## InGa₂P₃ (#44)
LDA results
volume: 21 Å³/atom

## titanium orthosilicate (#216)
PBE+U results
volume: 21 Å³/atom

## Cu3Co3Ni4 (P4mm)
PBE results
volume: 11 Å³/atom

## Sn₂SSe (#123)
r2SCAN results
volume: 26 Å³/atom

## Ge3Si7 (R3m), -0.8% biaxial strain in the (010) plane
PET-OMAD-S (machine-learned potential) results
volume: 21 Å³/atom

## Mo₄Se₃Te₅ (#6)
r²SCAN+D3(BJ) results
volume: 24 Å³/atom

## SrLaInO₄ (#107)
PBE results
volume: 16 Å³/atom

## In₄Se₃S (#8), -1.5% equibiaxial strain in (100)
PET-MAD-S 1.6+D3(BJ) (machine-learned potential) results
volume: 28 Å³/atom

## HfPtSe4 (P2/m), +0.5% uniaxial strain along [001]
MACE-MPA-0+D3(BJ) (machine-learned potential) results
volume: 23 Å³/atom

## In₄GaAsSb₄ (#166), pressure: 0.5 GPa
PBEsol results
volume: 25 Å³/atom

## Sn₂GeSi (#11)
r2SCAN results
volume: 28 Å³/atom

## Pt₃Zn₅ (#25), -0.75% equibiaxial strain in (001)
PBE results
volume: 15 Å³/atom

## AgIn (#12)
LDA results
volume: 19 Å³/atom

## PbMgSSe (Pmm2)
r2SCAN results
volume: 30 Å³/atom

## Sn₄S₂SeTe (#6), +1% equibiaxial strain in (100)
rev-vdW-DF2 results
volume: 28 Å³/atom

## AuAlS₂ (#194)
PBEsol+D3 results
volume: 19 Å³/atom